We ran r²SCAN on tetragonal Mn3MoN4 (P4/mmm) and found that its net magnetic moment μ is 0.00 μ_B/atom. When orthorhombic YNbO3 (Pnma) is calculated with r²SCAN, the average volume per atom is 12.8 Å^3/atom. When triclinic Ag2Co(SO4)F3 (P1) (start: HSE06) is calculated with spin-polarised G₀W₀@HSE06 (with r²SCAN+U's spin-orbit coupling added), the HSE06+G0W0 band gap with spin-orbit coupling is 3.39 eV, the exchange splitting of the conduction band minimum from G0W0 on top of HSE06 including spin-orbit coupling is 0.00 eV and the energy of the lowest unoccupied d state above the CBM (G0W0 on HSE06, with SOC) is 0.00 eV. When monoclinic MgCrC2O6 (C2/m) is calculated with r²SCAN+U+rVV10, the D_calc is 2.90 g/cm³ and the signed distance to the hull of all other phases (positive above) is 107 meV/atom.